Calculated properties

Within r2SCAN+rVV10, the 180° domain wall on (100) in polar orthorhombic (Pca21) ZrO2 (with the tetragonal pattern kept and the polar layers in register, strained across the polar axis by -1.5% along a and 0% along b) is found to have a mean bond length of Zr (inside a domain) of 2.153 Å, a mean bond length of Zr (at the wall) of 2.150 Å and a mean bond length of Zr (at the moving wall's transition state) of 2.158 Å. Within r2SCAN+rVV10, an unsupported GaN(100) film (NaCl structure, Fm-3m, 6 cation layers) (bare surfaces) (remark: this method missed its lab check) is found to have a change from the bulk in the spacing between cation layers 1 and 2 (counted from the surface, mean of both faces) of -2.6 %, a change from the bulk in the spacing between cation layers 2 and 3 (counted from the surface, mean of both faces) of 0.4 % and a change from the bulk in the spacing between cation layers 3 and 4 (counted from the surface, mean of both faces) of -0.4 %. Within ωB97M-V//ωB97X-D3(BJ), gaseous BH2(OtBu) (name: (tert-butoxy)borane) is found to have a change in the cation's energy on relaxing from the neutral's geometry of -0.57 eV. the electron-induced cleavage of a free CoH(CO)<sub>4</sub> molecule into neutral CoH(CO)<sub>3</sub>, the CO⁺ fragment ion and 2 outgoing electrons was studied in r2SCAN-D4//ωB97X-D3(BJ) (remark: not checked against measurements), where its thermochemical threshold energy at 0 K equals 15.70 eV. gaseous TiCl4(NH3)⁺ (doublet, cation of: amminetetrachlorotitanium) was studied in ωB97X-D3(BJ), where its zero-point energy equals 1.239 eV. Within ωB97X-D3(BJ), the gas-phase reaction Hf(CH3O)3Cp + cyclo[CH2SiH2CH2SiH2] → Hf(CH2SiH2CH2SiH2(cyclo[CHCHCHCHCH]))(CH3O)3 (second reactant: a molecular model of a carbosilane ring of two Si; surface modeled: a low-k organosilicate) is found to have a Hirshfeld charge on the Hf in the product of 0.81 e and a Hirshfeld charge on the Si at the reaction site in the product of 0.34 e. interstitial F in amorphous In-Ga oxide (In:Ga = 2:1) (charge -1, as a fluoride ion, with F bonded to In at 2.13 Å, In at 2.25 Å, In at 2.45 Å) was studied in DFT (r2SCAN) (remark: a learned potential made the glass), where its highest harmonic wavenumber of the defect's atoms, with the host held equals 411 cm-1 and its Bader charge of that F equals -0.81 e. Within non-spin-polarized r2SCAN+rVV10//rev-vdW-DF2, the reaction AlH2(acac)* → AlH(acac)* + H* on Ru(0001) (acac: acetylacetonate) (remark: the same calculation in rev-vdW-DF2 missed its lab check; these minima needn't be the lowest) is found to have a forward barrier from the local minimum just before the transition state of 0.069 eV and a reverse barrier from the local minimum just after the transition state of 0.028 eV. filled skutterudite BaRu<sub>4</sub>Sb<sub>12</sub> (structure optimized with r2SCAN) was studied in DFT (PBEsol), where its ballistic conductance per area (across the (001) plane) equals 0.133 ×10¹⁵ S/m², its ballistic conductance per area (across the (110) plane) equals 0.139 ×10¹⁵ S/m² and its ballistic conductance per area (across the (111) plane) equals 0.142 ×10¹⁵ S/m². A Zn atom (bonded to 4 O; 3.37 Å from the defect) at an O vacancy (charge +2; the missing O was bonded to 3 Ga; nearest metals Ga at 2.2 Å, Ga at 2.2 Å, Ga at 2.8 Å, Ga at 3.3 Å and Zn at 3.4 Å) in amorphous ternary oxide containing gallium and zinc in a mole ratio of 2 to 1 was studied in HSE06 on r2SCAN geometries (remark: such values missed their lab check; a learned potential made the glass; includes a lasting rearrangement of the glass), where its quadrupole coupling C_Q of ⁶⁷Zn equals -14.9 MHz. silicon-doped HfO<sub>2</sub>, antipolar orthorhombic phase (Pbca), dopant concentration 6.25% of cation sites (Hf<sub>30</sub>Si<sub>2</sub>O<sub>64</sub> SQS supercell, one configuration, matched to the polar phase's (111) plane at -1% biaxial strain, own lowest-energy orientation) was studied in DFT (r2SCAN) (remark: not checked against measurements), where its shortest edge of the pseudocubic cell equals 4.981 Å, its middle edge of the pseudocubic cell equals 5.031 Å and its longest edge of the pseudocubic cell equals 5.198 Å. gaseous Mo(CO)4(PF3) (name: tetracarbonyl(trifluorophosphine)molybdenum) was studied in PBE0-D3(BJ)//ωB97X-D3(BJ) (remark: not checked against measurements), where its vertical ionization energy equals 8.64 eV, its adiabatic ionization energy equals 8.32 eV, its vertical electron affinity equals 1.90 eV, its adiabatic electron affinity equals 2.16 eV and its anion vertical detachment energy equals 2.46 eV. polar orthorhombic (Pca21) HfO2 with In on 12.5% of the cation sites and compensating vacancies on 3.12% of the O sites (stress-free, one quasi-random Hf28In4O62 cell, uniform polarization reversal with the polar and spacer layers swapping roles) was studied in DFT (LDA) (remark: not checked against measurements), where its switching barrier equals 64.5 meV per formula unit, its energy of the reversed state relative to the start, with the dopants left in place equals 26.8 meV per formula unit and its spontaneous polarization (half the charge switched along c) equals 47.2 μC/cm². the loss of C<sub>2</sub>H<sub>5</sub>* from Zn(C<sub>2</sub>H<sub>5</sub>)* to leave Zn* on the Co(0001) facet was studied in optB88-vdW//rev-vdW-DF2 (remark: the same calculation in rev-vdW-DF2 missed its lab check), where its activation barrier from the adsorbed reactant equals 0.82 eV. An O atom (bonded to H and C) of intact adsorbed CF3COOH on hydroxylated α-Al2O3(0001), with 15.3 bridging OH per nm² (coverage 0.73 per nm²) was studied in HSE06 ΔSCF on r2SCAN+rVV10 geometries (remark: not checked against measurements; partly dissociated, with a bond stretched by over 18%), where its core-level O 1s binding-energy shift (relative to O bonded to H and C in gaseous CF3COOH) equals -4.28 eV. Within r2SCAN+rVV10//rev-vdW-DF2, splitting of CH<sub>3</sub>N(C)CH<sub>2</sub>* into co-products CH<sub>3</sub>NC* and CH<sub>2</sub>* on the (111) face of copper (remark: the same calculation in rev-vdW-DF2 missed its lab check; a stray imaginary mode, so a lower structure may lie near) is found to have an activation barrier from the adsorbed reactant of 0.90 eV. Within LAK on r2SCAN geometries, Sn-doped In<sub>2</sub>O<sub>3</sub> (Ia-3, 9.5×10²⁰ cm⁻³, 3.12% of In sites substituted) (periodic neutral impurity centers of point group -3, first coordination shell of 6 O, pristine r2SCAN lattice vectors, non-SOC calculation) (remark: the same calculation in HSE06 missed its lab check; another form is close in energy, and other methods may prefer it) is found to have a Fermi level above the valence band edge of 3.036 eV, a rise of the absorption edge of 1.134 eV, an optical effective mass of the electrons of 0.394 m_e and a unscreened plasma energy of 1.83 eV. Within r2SCAN with a full core hole, an O atom (neighbours Ga at 1.86 Å (which has 5 O), Zn at 1.94 Å (4 O), Ga at 2.00 Å (5 O), Zn at 2.08 Å (4 O)) in amorphous In-Ga-Zn oxide (In:Ga:Zn = 3:1:2) (defect-free, quenched sample 2, 1 eV broadening, energy scale calibrated to ZnO's measured peak) (remark: not checked against measurements; a learned potential made the glass) is found to have a peak cross-section of the O K-edge absorption (1st of 3 peaks) of 1.25 Mb, a peak cross-section of the O K-edge absorption (2nd of 3 peaks) of 0.74 Mb and a peak cross-section of the O K-edge absorption (3rd of 3 peaks) of 0.49 Mb. Within hybrid DFT (HSE06), an Ir-for-In substitution in bixbyite diindium trioxide [Ia-3, #206] (lowest formation energy configuration for each q) (remark: not checked against measurements) is found to have a relaxation volume (charge +1, Fermi level at the valence band top) of -5.6 Å³ and a relaxation volume (charge +1, Fermi level at the conduction band bottom) of 0.3 Å³. S diffusing interstitially in wurtzite aluminium nitride [P6<sub>3</sub>mc, #186] (path: the lowest for long-range travel, charge 0) was studied in DFT (PBEsol) (remark: not checked against measurements), where its migration barrier equals 1.19 eV, its migration volume (positive if pressure raises the barrier) equals 0.8 Å³, its slope of the migration barrier with tensile biaxial strain in the (001) plane equals -54 meV/%, its slope of the migration barrier with tensile strain under uniaxial stress along [100] (minimum over orientations) equals -60 meV/% and its slope of the migration barrier with tensile strain under uniaxial stress along [100] (maximum over orientations) equals 64 meV/%. the reaction Mo(CO)6* → Mo(CO)5* + CO* on Si-terminated tetragonal MoSi2(112) precovered with 2.4 Cl per nm² (1.65 nm² surface supercell) was studied in optB88-vdW//rev-vdW-DF2 (remark: this method puts whole depositions too far uphill), where its reaction energy (each species adsorbed separately) equals -0.58 eV. A B-for-Si substitution in B20 ruthenium monosilicide was studied in r2SCAN with HSE06 band edges (remark: this method missed its lab check), where its highest stable charge equals 0.00 e and its lowest stable charge equals -1 e. Al–As bond scission in AlCl2(H2O)-AsH2, a molecular model of AlAs, via acidic hydrolysis with H3O⁺ in water (reactants plus 3 explicit H2O, etchant conc. 1 M, hydrolysis route) was studied in PBE0-D3(BJ)/SMD//B3LYP-D4 (remark: this method missed its lab check; in ωB97M-V/SMD it lies below a neighboring minimum, so is no barrier from that side; includes the metal's uptake of water; the metal may hold too few waters), where its Gibbs energy of the second transition state relative to the separated reactants (Al-As breaks, 25 °C) equals -47.2 kJ/mol. The reaction SiMe2(nOct)(NMe2) → SiMe2(nOct)* + NMe2* (SiMe2(nOct)(NMe2) = (dimethylamino)dimethyl(octyl)silane) on W (110), bare (1.48 nm² supercell, gas pressure 10 Pa) was studied in transition-state theory on r2SCAN+rVV10 (remark: this method missed its lab check on sticking probabilities; a lower path may exist; crowded by its periodic images; with estimated vibrations), where its log10 of the net rate per site in s⁻¹, ignoring competing reactions (150 °C) equals 4.1, its log10 of the net rate per site in s⁻¹, ignoring competing reactions (250 °C) equals 4.2, its log10 of the net rate per site in s⁻¹, ignoring competing reactions (350 °C) equals 4.2 and its log10 of the net rate per site in s⁻¹, ignoring competing reactions (450 °C) equals 4.1. Within PBE0-D3(BJ)//ωB97X-D3(BJ), gaseous CuCl(NH3) (name: amminechlorocopper) (remark: not checked against measurements; the double hybrid and the other functionals disagree) is found to have a vertical ionization energy of 8.79 eV and an adiabatic ionization energy of 8.74 eV. Within HISS, a P-for-O substitution in monoclinic hafnium(IV) oxide (O site with 3 Hf ligands, mean bond length 2.08 Å, net spin moment 0 μB when the charge is +1 and 1 μB when it is 0) (remark: it has rearranged away from the named sites; one charge is never the lowest (negative U)) is found to have a mass-weighted displacement ΔQ between the charge states (+1/0) of 5.29 amu^½ Å and a largest displacement of an atom between the charge states (+1/0) of 0.57 Å. An In atom (neighbours O at 2.11, 2.16, 2.16, 2.33 and 2.37 Å; H at 1.81 Å; nearest metal Zn at 3.00 Å; 1.81 Å from the defect) at interstitial H (charge -1; as H on metal; nearest metals In at 1.8 Å, In at 2.0 Å, In at 3.0 Å, Ga at 3.0 Å and Zn at 3.2 Å) in non-crystalline In–Ga–Zn oxide with [In]:[Ga]:[Zn] = 2:1:2 was studied in HSE06 on r2SCAN geometries (remark: such values missed their lab check, which had only other elements; a learned potential made the glass; usually not the lowest form at this charge), where its quadrupole coupling C_Q of ¹¹⁵In equals 350 MHz and its field-gradient asymmetry η equals 0.86. Within ωB97M-V//r2SCAN+rVV10, AlEt3 adsorbed on β-Si3N4(0001) with 6.0 OH and 6.0 NH per nm² (intact molecule, surface coverage 0.67 nm^-2) (remark: not checked against measurements; counts from the monomer, though the vapour can be largely dimers; the surface is metastable, as it has a lower form) is found to have an adsorption energy (negative if bound) of -1.32 eV. gaseous CHF=CF⁺ (singlet, cation of: 1,2-difluorovinyl radical) was studied in B2GP-PLYP-D3(BJ)//ωB97X-D3(BJ) (remark: a ground state's spin is unsure), where its electronic energy of the triplet relative to the singlet equals 0.23 eV. Within HISS, a normal Si-Si bond with added chlorine near the Si(001)/SiO<sub>2</sub> interface in model 2 (Si side of interface 1, d = 1.9 Å) (remark: one site in one model; the defect moves or rebonds away from this site; includes a wider rearrangement of the stack; not checked against measurements) is found to have a passivation reaction energy (negative if exothermic) exchanging atoms with Cl2 molecules (Fermi level at mid-gap of Si) of -0.23 eV and a passivation reaction energy (negative if exothermic) from HCl, releasing 1/2 H2 (Fermi level at mid-gap of Si) of 0.79 eV. Within DD-PBE0 + transition-state theory with r2SCAN prefactors, a doubly H-occupied O vacancy in amorphous indium zinc oxide (In/Zn = 5/1) (site mean) (remark: a learned potential made the glass; not checked against measurements) is found to have a log10 of the lowest-barrier hop's rate per second (charge 0, H moves among the metals, at 100 °C) of 3.7, a log10 of the lowest-barrier hop's rate per second (charge 0, H moves among the metals, at 250 °C) of 6.4 and a log10 of the lowest-barrier hop's rate per second (charge 0, H moves among the metals, at 400 °C) of 7.9. V2IrB2 [Pnnm] (r2SCAN structure, axes c < a < b) was studied in r2SCAN + SOC, where its ballistic conductance per area (across the (001) plane) equals 0.633 ×10¹⁵ S/m², its ballistic conductance per area (across the (100) plane) equals 0.375 ×10¹⁵ S/m², its ballistic conductance per area (across the (010) plane) equals 0.438 ×10¹⁵ S/m², its ballistic conductance per area (across the (110) plane) equals 0.392 ×10¹⁵ S/m², its ballistic conductance per area (across the (101) plane) equals 0.600 ×10¹⁵ S/m² and its ballistic conductance per area (across the (011) plane) equals 0.621 ×10¹⁵ S/m².